Calculated properties

When the reaction MoH2Cp2* → MoH2(Cp)* + (Cp)* on Mo(110) precovered with 6.8 O per nm² (periodic surface cell of 1.75 square nanometres) is calculated with RPBE//rev-vdW-DF2 (remark: the clean surface was searched harder than the layer; the clean surface's value is doubtful), the transition-state energy relative to that on the clean surface, both referenced to the gas phase is 1.66 eV.